[rev-vdW-DF2] dissociation step *(CH3)2NNH2 → *N(CH3)2 + *NH2 on F/Ir(111) with 9.7 F atoms per nm² already on the surface, 1.03 nm² cell (remark: the barrier may be too low, as DFT didn't follow the whole path): d(N–N) at the saddle point for the bond being cleaved = 2.54 Å, magnitude of the imaginary frequency at the transition state in the rigid-slab approximation = 76 cm^-1, net charge on the adsorbate at the saddle point (Bader partitioning) = 0.25 e, E_ZPE(TS) − E_ZPE(IS) = -0.14 eV
[rev-vdW-DF2] the reaction N2* → 2 N* on Ru(0001) precovered with 11.8 O per nm², 1.02 nm² cell: d(N–N) at the saddle point for the bond being cleaved = 1.77 Å, magnitude of the imaginary frequency at the transition state in the rigid-slab approximation = 622 cm^-1, net charge on the adsorbate at the saddle point (Bader partitioning) = -1.03 e, E_ZPE(TS) − E_ZPE(IS) = -0.06 eV
[rev-vdW-DF2] the reaction N2* → 2 N* on Rh(111) precovered with 6.0 N per nm², 1.01 nm² cell (remark: the layer has a lower arrangement that the search missed): d(N–N) at the saddle point for the bond being cleaved = 1.84 Å, magnitude of the imaginary frequency at the transition state in the rigid-slab approximation = 523 cm^-1, net charge on the adsorbate at the saddle point (Bader partitioning) = -0.96 e, E_ZPE(TS) − E_ZPE(IS) = -0.07 eV
[rev-vdW-DF2] formation of 2 NH2* from N2H4* on Mo(110) at a precoverage of 12.5 NH nm⁻², 1.12 nm² cell (remark: the barrier may be too high, as the path starts above the reactants' lowest state): d(N–N) at the saddle point for the bond being cleaved = 1.90 Å, magnitude of the imaginary frequency at the transition state in the rigid-slab approximation = 463 cm^-1, net charge on the adsorbate at the saddle point (Bader partitioning) = -0.32 e, E_ZPE(TS) − E_ZPE(IS) = -0.12 eV